First-principles data

When an In atom (bonded to 6 O at 2.15 to 2.42 Å) in In<sub>2</sub>O<sub>3</sub> in the amorphous state (sample 4, generated by quenching, no defect introduced) is calculated with LAK on r²SCAN geometries (remark: such values missed their lab check, which had only other elements; a learned potential made the glass), the quadrupole coupling C_Q of ¹¹⁵In is 120 MHz.

When an In atom (bonded to 5 O; 3.99 Å from the defect) at an O vacancy holding two H (charge 0; as two H on metals; the missing O was bonded to 2 In, 1 Ga and 1 Zn; nearest metals Ga at 2.2 Å, Zn at 2.2 Å, In at 2.2 Å, In at 2.3 Å and In at 3.6 Å) in amorphous indium gallium zinc oxide with an atomic ratio of In:Ga:Zn = 10:1:1 is calculated with DFT-r2SCAN (remark: such values missed their lab check, which had only other elements; a learned potential made the glass), the quadrupole coupling C_Q of ¹¹⁵In is -332 MHz and the field-gradient asymmetry η is 0.75.

We ran r²SCAN with semicore states on an In atom (bonded to 6 O at 2.14 to 2.43 Å) in amorphous indium zinc oxide with an atomic In:Zn ratio of 5:1 (sample 1, generated by quenching, no defect introduced) (remark: such values missed their lab check, which had only other elements; a learned potential made the glass) and found that its quadrupole coupling C_Q of ¹¹⁵In is -220 MHz.

We ran LAK on r²SCAN geometries on an In atom (bonded to 5 O; 3.65 Å from the defect) at an O vacancy (charge 0; the missing O was bonded to 3 In; nearest metals In at 1.9 Å, In at 2.0 Å, In at 3.0 Å, Zn at 3.3 Å and In at 3.6 Å) in low-density amorphous InGaZnO<sub>4</sub> (4.75 g/cm³) (remark: such values missed their lab check, which had only other elements; a learned potential made the glass) and found that its quadrupole coupling C_Q of ¹¹⁵In is 266 MHz.

We ran LAK on r²SCAN geometries on an In atom (bonded to 4 O at 2.03 to 2.11 Å) in amorphous indium gallium zinc oxide with an atomic ratio of In:Ga:Zn = 4:2:3 (sample 1, generated by quenching, no defect introduced) (remark: such values missed their lab check, which had only other elements; a learned potential made the glass) and found that its quadrupole coupling C_Q of ¹¹⁵In is 363 MHz.

When an In atom (bonded to 5 O and 1 H; to 6 O without the defect; 1.85 Å from the defect) at an O vacancy holding two H (charge +2; as one H on metal and a hydroxyl; the missing O was bonded to 3 In and 1 Zn; nearest metals Zn at 2.1 Å, In at 2.1 Å, In at 2.2 Å, In at 2.7 Å and Zn at 2.8 Å) in amorphous In-Zn oxide (In:Zn = 1:3) is calculated with LAK on r²SCAN geometries (remark: such values missed their lab check, which had only other elements; a learned potential made the glass), the quadrupole coupling C_Q of ¹¹⁵In is -234 MHz.

We ran LAK on r²SCAN geometries on an In atom (neighbours O at 2.02, 2.07, 2.09, 2.23 and 2.37 Å; nearest metal Ga at 3.28 Å; 2.66 Å from the defect) at interstitial H (charge +1; as a hydroxyl; nearest metals Ga at 2.4 Å, In at 2.6 Å, In at 2.7 Å, In at 3.0 Å and Ga at 3.3 Å) in amorphous In-Ga-Zn oxide (In:Ga:Zn = 2:2:1) (remark: such values missed their lab check, which had only other elements; a learned potential made the glass; includes a lasting rearrangement of the glass) and found that its quadrupole coupling C_Q of ¹¹⁵In is -303 MHz and its field-gradient asymmetry η is 0.86.

We ran LAK on r²SCAN geometries on an In atom (bonded to 5 O; to 6 O without the defect; 3.26 Å from the defect) at an O vacancy holding two H (charge 0; as two H on metals; the missing O was bonded to 3 In and 1 Zn; nearest metals In at 2.1 Å, Zn at 2.3 Å, In at 2.5 Å, In at 2.6 Å and Zn at 3.4 Å) in amorphous indium gallium zinc oxide with an atomic ratio of In:Ga:Zn = 1:1:2 (remark: such values missed their lab check, which had only other elements; a learned potential made the glass; includes a lasting rearrangement of the glass) and found that its quadrupole coupling C_Q of ¹¹⁵In is -223 MHz.

When an In atom (bonded to 6 O at 2.11 to 2.24 Å) in amorphous indium gallium oxide with an atomic In:Ga ratio of 1:1 (sample 2, generated by quenching, no defect introduced) is calculated with HSE06 on r²SCAN geometries (remark: such values missed their lab check, which had only other elements; a learned potential made the glass), the quadrupole coupling C_Q of ¹¹⁵In is -111 MHz.

We ran HSE06 on r²SCAN geometries on an In atom (with a share of the trapped electrons; neighbours O at 2.18, 2.21, 2.27, 2.35 and 2.41 Å; nearest metal Zn at 2.71 Å; 2.0 Å from the defect) at an O vacancy (charge 0; the missing O was bonded to 2 In and 3 Zn; nearest metals Zn at 1.7 Å, In at 2.0 Å, Zn at 2.2 Å, Zn at 2.6 Å and In at 2.6 Å) in amorphous indium zinc oxide with an atomic In:Zn ratio of 1:1 (remark: such values missed their lab check, which had only other elements; a learned potential made the glass; the sign means little, as η is near 1) and found that its quadrupole coupling C_Q of ¹¹⁵In is 220 MHz and its field-gradient asymmetry η is 0.89.

We ran HSE06 on r²SCAN geometries on an In atom (bonded to 5 O; to 6 O without the defect; 2.41 Å from the defect) at an O vacancy holding one H (charge +1; as H on metal; the missing O was bonded to 2 In and 2 Zn; nearest metals Zn at 2.0 Å, In at 2.1 Å, In at 2.4 Å, Zn at 2.6 Å and Zn at 3.1 Å) in amorphous indium gallium zinc oxide with an atomic ratio of In:Ga:Zn = 3:1:1 (remark: such values missed their lab check, which had only other elements; a learned potential made the glass) and found that its quadrupole coupling C_Q of ¹¹⁵In is 312 MHz.

We ran HSE06 on r²SCAN geometries on an In atom (bonded to 6 O at 2.09 to 2.61 Å) in amorphous indium gallium zinc oxide with an atomic ratio of In:Ga:Zn = 2:1:1 (sample 2, generated by quenching, no defect introduced) (remark: such values missed their lab check, which had only other elements; a learned potential made the glass) and found that its quadrupole coupling C_Q of ¹¹⁵In is 166 MHz.

When an In atom (bonded to 5 O; 3.20 Å from the defect) at interstitial H (charge -1; as H on metal; nearest metals Zn at 1.6 Å, In at 1.8 Å, In at 3.0 Å, Ga at 3.2 Å and In at 3.2 Å) in amorphous indium gallium zinc oxide with an atomic ratio of In:Ga:Zn = 4:1:1 is calculated with LAK on r²SCAN geometries (remark: such values missed their lab check, which had only other elements; a learned potential made the glass; usually not the lowest form at this charge; the sign means little, as η is near 1), the quadrupole coupling C_Q of ¹¹⁵In is 253 MHz.

When an In atom (bonded to 6 O at 2.12 to 2.42 Å) in amorphous indium gallium zinc oxide with an atomic ratio of In:Ga:Zn = 3:1:2 (sample 6, generated by quenching, no defect introduced) is calculated with DFT-r2SCAN (remark: such values missed their lab check, which had only other elements; a learned potential made the glass), the quadrupole coupling C_Q of ¹¹⁵In is -108 MHz and the field-gradient asymmetry η is 0.77.

We ran r²SCAN with semicore states on an In atom (bonded to 6 O at 2.03 to 2.50 Å) in amorphous In-Ga-Zn oxide (In:Ga:Zn = 5:1:3) (defect-free, quenched sample 2) (remark: such values missed their lab check, which had only other elements; a learned potential made the glass) and found that its quadrupole coupling C_Q of ¹¹⁵In is -357 MHz.

We ran HSE06 on r²SCAN geometries on an In atom (bonded to 5 O; to 6 O without the defect; 2.69 Å from the defect) at interstitial H (charge -1; as a hydroxyl; nearest metals Zn at 2.2 Å, Zn at 2.7 Å, In at 2.7 Å, Zn at 2.7 Å and Zn at 2.8 Å) in amorphous indium gallium zinc oxide with an atomic ratio of In:Ga:Zn = 1:1:4 (remark: such values missed their lab check, which had only other elements; a learned potential made the glass; it may ionize in a larger cell; metals trap two of the electrons, and in HSE06 such forms are almost never as stable as charge +1; the sign means little, as η is near 1) and found that its quadrupole coupling C_Q of ¹¹⁵In is 159 MHz.

When an In atom (bonded to 5 O; 3.58 Å from the defect) at an O vacancy (charge +2; the missing O was bonded to 1 In and 2 Ga; nearest metals Ga at 2.1 Å, In at 2.3 Å, Ga at 2.8 Å, In at 3.4 Å and Ga at 3.4 Å) in amorphous indium gallium oxide with an atomic In:Ga ratio of 3:1 is calculated with DFT-r2SCAN (remark: such values missed their lab check, which had only other elements; a learned potential made the glass; includes a lasting rearrangement of the glass), the quadrupole coupling C_Q of ¹¹⁵In is -326 MHz and the field-gradient asymmetry η is 0.68.

When an In atom (bonded to 5 O and 1 H; to 6 O without the defect; 2.18 Å from the defect) at an O vacancy holding two H (charge +2; as one H on metal and a hydroxyl; the missing O was bonded to 4 In; nearest metals In at 2.1 Å, In at 2.2 Å, In at 2.3 Å, In at 2.6 Å and In at 3.6 Å) in amorphous indium gallium oxide with an atomic In:Ga ratio of 2:1 is calculated with DFT-r2SCAN (remark: such values missed their lab check, which had only other elements; a learned potential made the glass; the sign means little, as η is near 1), the quadrupole coupling C_Q of ¹¹⁵In is 218 MHz and the field-gradient asymmetry η is 0.90.

We ran DFT-r2SCAN on an In atom (bonded to 6 O; 3.92 Å from the defect) at an O vacancy (charge 0; the missing O was bonded to 1 In, 1 Ga and 1 Zn; nearest metals Ga at 1.4 Å, Zn at 2.0 Å, In at 2.0 Å, In at 3.3 Å and Zn at 3.4 Å) in amorphous In-Ga-Zn oxide (In:Ga:Zn = 2:3:1) (remark: such values missed their lab check, which had only other elements; a learned potential made the glass) and found that its quadrupole coupling C_Q of ¹¹⁵In is -223 MHz and its field-gradient asymmetry η is 0.32.

When an In atom (neighbours O at 2.16, 2.18, 2.19 and 2.25 Å; H at 1.78 Å; nearest metal Ga at 2.93 Å; 1.78 Å from the defect) at an O vacancy holding two H (charge 0; as two H on metals; the missing O was bonded to 2 In and 1 Zn; nearest metals In at 2.0 Å, Zn at 2.3 Å, In at 2.4 Å, Ga at 2.8 Å and Ga at 3.4 Å) in amorphous In-Ga-Zn oxide (In:Ga:Zn = 3:2:1) is calculated with DFT-r2SCAN (remark: such values missed their lab check, which had only other elements; a learned potential made the glass), the quadrupole coupling C_Q of ¹¹⁵In is -283 MHz and the field-gradient asymmetry η is 0.39.

When an In atom (bonded to 4 O at 1.98 to 2.14 Å) in amorphous indium gallium zinc oxide with an atomic ratio of In:Ga:Zn = 1:2:1 (sample 2, generated by quenching, no defect introduced) is calculated with r²SCAN with semicore states (remark: such values missed their lab check, which had only other elements; a learned potential made the glass), the quadrupole coupling C_Q of ¹¹⁵In is -366 MHz.

We ran HSE06 on r²SCAN geometries on an In atom (bonded to 5 O at 2.09 to 2.36 Å) in amorphous indium gallium zinc oxide with an atomic ratio of In:Ga:Zn = 5:1:6 (sample 3, generated by quenching, no defect introduced) (remark: such values missed their lab check, which had only other elements; a learned potential made the glass) and found that its quadrupole coupling C_Q of ¹¹⁵In is 227 MHz.